Calculated properties

| Compound | Space group | System | Method | Remark | Result |
|---|---|---|---|---|---|
| Ta | Im-3m | in tension along [100], other stresses relaxed | PBEsol | the same calculation in r2SCAN missed its lab check | tensile σ_ideal (first true-stress peak) 15.1 GPa |
| amorphous SiO2 with 4.1 OH per nm² | - | reaction C3H9Si* + H2 → C3H10Si + H* at a full inhibitor layer of hexamethyldisilazane (bound by SiMe3(NHSiMe3) + H* → SiC3H9* + SiC3H11N; 2.8 per nm²), 1.45 nm² cell, gas at 10 Pa | transition-state theory on ωB97M-V//r²SCAN+rVV10 | r2SCAN+rVV10 missed its lab check on layers' densities and losses; one patch of a glass that a learned potential made; the loss may only thin the layer; the slab has a lower form | log10(r_net / s⁻¹) per site at 150 °C, competing reactions neglected -28.4; log10(r_net / s⁻¹) per site at 250 °C, competing reactions neglected -22.4; log10(r_net / s⁻¹) per site at 350 °C, competing reactions neglected -18.3; log10(r_net / s⁻¹) per site at 450 °C, competing reactions neglected -15.4 |
| Ta(N(CH3)2)2 adsorbed on TaSi2(10-12) terminated by a plane of Si atoms | - | - | RPBE//rev-vdW-DF2 | the same calculation in rev-vdW-DF2 missed its lab check | E_f (vs. Ta(s), CH4(g), NH3(g), H2(g)) 3.34 eV |
| InGaZnO4 in the amorphous phase | - | O atom (bonded to 2 In and 1 Ga; 3.62 Å from the defect) at interstitial H (charge +1; as a hydroxyl; nearest metals Zn at 2.3 Å, Ga at 2.4 Å, Zn at 2.8 Å, In at 3.0 Å and Ga at 3.1 Å) | r2SCAN | such values missed their lab check; a learned potential made the glass; the structure isn't a minimum in HSE06; includes a lasting rearrangement of the glass | NQCC C_Q for ¹⁷O 3.94 MHz; quadrupolar asymmetry parameter ηQ 0.23 |
| amorphous multicomponent oxide with In, Ga and Zn cations in a mole ratio of 1:3:2 | - | O atom (bonded to 1 In and 2 Ga at 1.86 to 2.15 Å), defect-free, melt-quenched sample 1 | HSE06 on r²SCAN geometries | such values missed their lab check; a learned potential made the glass | NQCC C_Q for ¹⁷O 6.01 MHz |
| In1 N1 | #186 | threading mixed (a+c) dislocation, Burgers vector 1/3⟨11-23⟩, line along [0001], glide plane (1-100), core structure: 5/7 ring, dipole array with cores 21 Å apart | LAK on r²SCAN geometries | the same calculation in r2SCAN missed its lab check; the cell has little or no gap, so it may not be converged; the lowest core is split in two, so its energy depends on the cell; the structures' cores lie at unlike spacings | core energy relative to the lowest-energy core structure in r2SCAN 0.222 eV/Å |
| tetragonal (P42/nmc) HfO2:Ba with Ba at a cation-site fraction of 9.38% and compensating V_O at an O-site fraction of 4.69% | - | stress-free, Hf29Ba3O61 SQS supercell, one configuration | HSE06 | not checked against measurements; the tetragonal cell is distorted, and is tetragonal only on average | calculated band gap (counting any defect levels) 5.83 eV |
| Os | #194 | free-standing 1.08 nm thick (0001) film, thickness 5 ML, temperature 300 K, current direction [11-20], resolved by atomic-sphere weights | r2SCAN | - | fraction of the ballistic conductance carried by layer 1 from the top 25.1 %; fraction of the ballistic conductance carried by layer 2 from the top 16.6 %; fraction of the ballistic conductance carried by layer 3 from the top 16.6 % |
| MoOCl3 | P21/c | - | rev-vdW-DF2 | has imaginary modes; open d shells are described poorly without a U | V/N 23.3 Å^3/atom |
| neutral Si–N hydrolysis of Si(NH2)2F-NHSiH3 (Si3N4 cluster model) in water | - | extra explicit H2O: 4, medium: pure water, mechanism: associative | PBE0-D3(BJ)/SMD//B3LYP-D4 | this method missed its lab check; the change with temperature is unreliable; ωB97M-V's Si-N barriers are far below those from measured etch rates | log10 of the pseudo-first-order Eyring rate constant per bond in s⁻¹ at 80 °C in pure water 3.7; log10 of the pseudo-first-order Eyring rate constant per bond in s⁻¹ at 160 °C in pure water 3.4 |
| bare (0001) surface of α-Al2O3 | - | ordered monolayer of C6H6O (R-OH → RO* + H*, R = phenyl, H* on a surface anion) | rev-vdW-DF2 | not checked against measurements; a small difference, which magnifies errors | grafting energy per additional molecule between grafting densities of 2.56 and 3.41 nm⁻² (negative = favourable) -2.2 eV; grafting energy per additional molecule between grafting densities of 3.41 and 5.11 nm⁻² (negative = favourable) -1.4 eV |
| N–Si bond scission of SiN* to N* + Si* over Ir(111) | - | - | optB88-vdW//rev-vdW-DF2 | not checked against measurements | energy change of the surface reaction, each species adsorbed on its own -0.61 eV |
| Cl/Si(110) | - | reaction GeH2(g) + Cl* → GeH2Cl* (insertion in a surface bond) at a surface Si atom, periodic surface cell, 1.25 nm² | HSE06-D3(BJ)//r²SCAN+rVV10 | not checked against measurements; includes the strain of a crowded layer | Ea from the adsorbed state 0.51 eV; transition state energy with respect to the isolated reactants 0.05 eV; backward reaction barrier 0.42 eV; overall energy barrier (largest rise from any state to a later one) 0.51 eV |
| N1 Ti2 | #136 | vacancy-assisted manganese migration, substituting for Ti, as a complex with a vacant Ti site | optB86b-vdW on r²SCAN geometries | not checked against measurements; activation energies built on it missed their lab check | barrier to migration parallel to the (001) plane 2.18 eV; upper limit on the migration energy for diffusion in all three dimensions 2.30 eV; highest saddle-point energy for solute jumps, relative to the most stable solute–vacancy pair 1.97 eV |
| amorphous Ga-Zn oxide (Ga:Zn = 5:1) | - | O atom (bonded to 2 Ga and 1 Zn; to 3 Ga and 1 Zn without the defect; 2.51 Å from the defect) at an O vacancy holding two H (charge +2; as one H on metal and a hydroxyl; the missing O was bonded to 2 Ga and 2 Zn; nearest metals Ga at 1.8 Å, Zn at 2.2 Å, Ga at 2.3 Å, Zn at 2.5 Å and Ga at 3.2 Å) | HSE06 on r²SCAN geometries | such values missed their lab check; a learned potential made the glass | NQCC C_Q for ¹⁷O 5.64 MHz |
| few-layer MoS2 (N = 3, stacking order AbA BcB CbC) | - | sites labeled bottom to top, uppercase for anions and lowercase for cations | rev-vdW-DF2 | not checked against measurements | lattice constant set equal to that of the freestanding monolayer 3.163 Å; binding energy per pair of adjacent layers 22.68 meV/Å^2; potential step (top vacuum minus bottom vacuum) -63.0 mV; 2D electric polarization along the upward surface normal -0.558 pC/m |
| gaseous Al(CH3)BrCl | - | 10 Pa in a N2 background of 100 Pa | unimolecular rate theory on PBE0-D3(BJ) | the same calculation in ωB97M-V missed its lab check on main-group rates | upper-limit log10 k_tot (k_tot in s⁻¹), single-step unimolecular dissociation, all channels, 100 °C -28.8; upper-limit log10 k_tot (k_tot in s⁻¹), single-step unimolecular dissociation, all channels, 200 °C -19.1; upper-limit log10 k_tot (k_tot in s⁻¹), single-step unimolecular dissociation, all channels, 300 °C -12.9; upper-limit log10 k_tot (k_tot in s⁻¹), single-step unimolecular dissociation, all channels, 400 °C -8.7; temperature for an upper-limit total one-step unimolecular decomposition rate of 0.01 s⁻¹ 690 °C |
| HfZrO4 | Pc | Si on Hf's site next to interstitial H, polar orthorhombic phase, Hf and Zr in alternate (001) planes, charge +1, C1 symmetry, local vibrational mode: the 2nd highest of 2, a bend or wag of H across its bond to O | r2SCAN | the structure may be metastable in r2SCAN | harmonic frequency shift on replacing the defect's hydrogen with deuterium -308.0 cm-1; harmonic isotopic frequency ratio ω_H/ωD (D substituted for the H atom of the defect) 1.353; ¹⁶O → ¹⁸O isotope shift of the harmonic frequency for an O atom 0.98 Å from the defect H atom -3.4 cm-1 |
| Ge | - | substitutional nitrogen, at the measured lattice, charge 0, spin 1/2, about C3v symmetry, nucleus: Ge with 4 Ge at 2.45 to 2.48 Å, 4.21 Å from the atom with the most spin, mean of 3 alike | r²SCAN on HSE06 geometries | probably depends on the cell's size; sensitive to the k-mesh; rough, as it's sensitive to the k-mesh; the isotropic part lacks core polarization | isotropic ⁷³Ge hyperfine constant -2.53 MHz; uniaxial part (A∥ − A_iso)/2 of the Ge-73 hyperfine tensor -0.50 MHz |
| B2 RuAl | - | orientation-averaged, single crystal, diffuse surface scattering (p = 0) | RPBE + a Boltzmann size-effect model | not checked against measurements; its bulk resistivity comes from a calculation that missed its lab check | film resistivity ρ at t = 5 nm, T = 295 K 13.0 μΩ-cm; film resistivity ρ at t = 10 nm, T = 295 K 10.1 μΩ-cm; film resistivity ρ at t = 20 nm, T = 295 K 8.61 μΩ-cm; film resistivity ρ at t = 50 nm, T = 295 K 7.75 μΩ-cm |
| the gas-phase reaction SiMe3(NEt2) → SiMe2(NEt2) + Me | - | - | CCSD(T)//PBE0-D3(BJ) | - | bond dissociation enthalpy at 298 K 376.1 kJ mol⁻¹ |
| a-HfO2/a-InGaZn4O7 interface with a nearby oxygen vacancy | - | 1.8 Å into the amorphous HfO2 from interface 1, total charge +2, reaction: H in the O vacancy + H on a nearby anion → the vacancy + H2 | HISS + transition-state theory with a kT/h prefactor | one path at one site in one model; may include a change elsewhere in the stack; not checked against measurements | decadic logarithm of the ZPVE-corrected rate constant of the reverse reaction in s⁻¹ at 125 °C 1.2; decadic logarithm of the ZPVE-corrected rate constant of the reverse reaction in s⁻¹ at 400 °C 6.2 |
| amorphous In-Ga-Zn oxide (In:Ga:Zn = 3:1:2) | - | O atom (bonded to 3 In and 1 Zn; 2.89 Å from the defect) at an O vacancy holding one H (charge +1; as H on metal; the missing O was bonded to 3 In and 1 Zn; nearest metals Zn at 1.8 Å, In at 2.1 Å, In at 2.5 Å, In at 2.6 Å and Zn at 3.6 Å) | LAK on r²SCAN geometries | such values missed their lab check; a learned potential made the glass; the sign means little, as η is near 1 | NQCC C_Q for ¹⁷O 2.48 MHz |
| Si2 W1 | #139 | free-standing 0.77 nm diameter [001] nanowire, 27-atom W9Si18 repeat unit | PBEsol on rescaled r²SCAN geometries | not checked against measurements; run without spin, though it may be magnetic | excess energy with respect to bulk at 0 K 1.133 eV/atom; effective surface energy γ_eff at 0 K (excess energy per nominal area) 2.61 J/m2 |